Calculated properties

* B1 TiC, Gd_{Ti} defect, on 1 of 16 sublattice sites: r2SCAN+SOC density of states within about 0.4 eV of the Fermi level 0.152 states/eV per atom, net spin moment of the cell 6.835 μB, largest spin moment on one atom 6.677 μB, largest orbital moment on one atom, in size 0.025 μB
* hexagonal Ga5Ba3 [P63/mmc, hexagonal]: DFT-LDA density of states within about 0.4 eV of the Fermi level 0.478 states/eV per atom
* cubic AlY3O [Pm-3m, cubic]: optB88-vdW density of states within about 0.4 eV of the Fermi level 0.572 states/eV per atom
* tetragonal PbSn [I-4m2, tetragonal]: MS2 density of states within about 0.4 eV of the Fermi level 0.522 states/eV per atom, energy of mixing from Sn and Pb in the I41/amd structure 29.19 meV/atom
* Z-phase CrNbN: optB88-vdW density of states within about 0.4 eV of the Fermi level 0.397 states/eV per atom
* tetragonal Co2Ti2Y [I4/mmm, tetragonal], Fe_{Co} defect, on 1 of 10 sublattice sites: r2SCAN meta-GGA density of states within about 0.4 eV of the Fermi level 0.816 states/eV per atom
* TaSi2 [P3212], Co substituting for Si, 1 in 18: r2SCAN meta-GGA density of states within about 0.4 eV of the Fermi level 0.299 states/eV per atom, spin polarisation near the Fermi level -10.58 %, net spin moment of the cell 1.74 μB, largest spin moment on one atom 1.611 μB
* orthorhombic Ni3IrGe2 [Pmc21, orthorhombic], Ga_{Ge} defect (next to 4 Ir and 5 Ni), on 1 of 8 sublattice sites: DFT-LDA density of states within about 0.4 eV of the Fermi level 0.495 states/eV per atom
* SrPt5 [P6/mmm]: HSE06 hybrid DFT density of states within about 0.4 eV of the Fermi level 0.512 states/eV per atom
* tetragonal RhCaN [P42/mmc, tetragonal]: vdW-DF3-opt1 density of states within about 0.4 eV of the Fermi level 0.430 states/eV per atom
* monoclinic AgPd4 [C2/m, monoclinic]: r2SCAN meta-GGA density of states within about 0.4 eV of the Fermi level 1.366 states/eV per atom
* trigonal Al3Ga2NiSc3 [P31m, trigonal], Cu_{Ga} defect, on 1 of 6 sublattice sites: r2SCAN+SOC density of states within about 0.4 eV of the Fermi level 0.346 states/eV per atom
* tetragonal NiPdGe [P4/nmm, tetragonal]: HISS density of states within about 0.4 eV of the Fermi level 0.134 states/eV per atom
* monoclinic Mg3Ba2Si4 [C2/m, monoclinic]: r2SCAN meta-GGA density of states within about 0.4 eV of the Fermi level 0.254 states/eV per atom
* rhombohedral Cu5Ge [R32, rhombohedral], Ga_{Ge} defect, on 1 of 4 sublattice sites: revTPSS density of states within about 0.4 eV of the Fermi level 0.281 states/eV per atom
* trigonal NbSc2Ba3O9 [P-3m1, trigonal], Vac_{Sc}^× defect, calculated in a cell of 30 atoms: r2SCAN meta-GGA density of states within about 0.4 eV of the Fermi level 0.869 states/eV per atom